Ag1 Au1 La1 Mg1 (R3m); WC; volume: 23 Å³ per atom